First-principles data

Calculations on a 2D sheet of GeTe (space group R-3m) (3 layers thick) with rVV10 yield an ionization potential of 4.4 eV.
With r2SCAN, we obtain for the (010) surface of InGa2BAs4 (space group Cm) (9.8 Å film) an ionization potential of 5.1 eV.
Calculations on fluorite NpO2(110) (d_slab = 9.4 Å) with HSEsol yield an ionization potential of 4.0 eV.
With r2SCAN, we obtain for the (100) surface of perovskite SrHfS3 (space group Pnma) (14.1 Å film) an ionization potential of 6.3 eV.
With LDA, we obtain for the (001) surface of MgBi2O6 (space group P42/mnm) (14.7 Å film) an ionization potential of 6.8 eV.
With HSEsol, we obtain for MgHg3Te4(11-20) (space group R3m) (d_slab = 11.5 Å) an ionization potential of 5.5 eV.
Calculations on the (11-20) surface of MgPb3S4 (space group R-3m) (6.1 Å film) with r2SCAN yield an ionization potential of 4.8 eV.
Calculations on a sheet of ScAgP2Se6 (space group P-31c) (1 layer) with HSE06+D3 yield an ionization potential of 6.4 eV.
With HSE06, we obtain for the (100) surface of FrK2CrO4 (space group I-42m) (6.4 Å film) an ionization potential of 2.9 eV.
With HISS, we obtain for Ag3PTe4(110) (space group Pmn21) (d_slab = 11.3 Å) an ionization potential of 5.7 eV.
With optB88-vdW, we obtain for a thin (110)-oriented layer of PbO2 (around 9 Å in thickness) an ionization potential of 7.1 eV.
With v2-sregTM, we obtain for Ba2AgAuAs2(11-20) (space group P-6m2) (d_slab = 6.8 Å) an ionization potential of 3.7 eV.
With HSE12, we obtain for the (10-10) surface of MgPb2Se3 (space group P-3m1) (7.2 Å film) an ionization potential of 5.3 eV.
Calculations on Sn4GeTe5(100) (space group I4) (d_slab = 19.7 Å) with HSE12 yield an ionization potential of 4.6 eV.
With PBEsol, we obtain for xenotime HoPO4(110) (d_slab = 9.8 Å) an ionization potential of 6.6 eV.
Calculations on a sheet of ScI3 (space group R-3) (1 layer) with vdW-DF2 yield an ionization potential of 6.5 eV.
Calculations on the (11-20) surface of MgLa2SnO6 (space group R-3) (8.5 Å film) with PBEsol yield an ionization potential of 6.0 eV.
Calculations on YTiF6(001) (space group Fm-3m) (d_slab = 8.2 Å) with HSE06 yield an ionization potential of 6.2 eV.
Calculations on NaLiNb2Se4(10-10) (space group P-3m1) (d_slab = 6.1 Å) with HSE06 yield an ionization potential of 4.8 eV.
With PBEsol, we obtain for the (11-20) surface of Y2CS (space group P63/mmc) (5.5 Å film) an ionization potential of 3.2 eV.
With r2SCAN+D3(BJ), we obtain for a 2D sheet of PuBr3 (space group Cmcm) (2 layers thick) an ionization potential of 5.8 eV.
Calculations on a sheet of Pt4S3Se5 with r2SCAN+rVV10 (remark: doubtful) yield an ionization potential of 5.9 eV.
With SOGGA, we obtain for Cd2Hg2ZnS5(010) (space group Cm) (d_slab = 8.1 Å) an ionization potential of 5.7 eV.
Calculations on Hg3Se2Te(010) (space group Cc) (d_slab = 13.3 Å) with LDA yield an ionization potential of 5.3 eV.
With HSE06, we obtain for a 2D sheet of MoTe2 (space group P-6m2) (2 layers thick) an ionization potential of 5.2 eV. In experiments on MoTe2 (P63/mmc), the ionisation energy is 4.9 eV ((0001) face, photoemission).
With PBEsol, we obtain for KCNS(010) (space group Pbcm) (d_slab = 13.1 Å) an ionization potential of 6.0 eV.
With PBEsol, we obtain for Te replacing Se (Te_Se) (site 4 of 5) in a sheet of Ga6Se5S (substitution level 1/15) (remark: doubtful) an ionization potential of 5.9 eV.
Calculations on a sheet of BSe (space group R3m) (1 layer) with HSE06+D3 yield an ionization potential of 6.2 eV.
Calculations on Ca2CdO3(001) (space group Immm) (d_slab = 10.0 Å) with PBEsol yield an ionization potential of 3.5 eV.
Calculations on a 2D sheet of LaFI2 (space group P63/mmc) (4 layers thick) with r2SCAN+D3(BJ) yield an ionization potential of 6.8 eV.
Calculations on K4BeP2(11-20) (space group R-3m) (d_slab = 5.5 Å) with r2SCAN+D3(BJ)-ATM yield an ionization potential of 1.8 eV.
Calculations on Li6AsSb(11-20) (space group P-6m2) (d_slab = 11.2 Å) with HSE06 yield an ionization potential of 4.5 eV.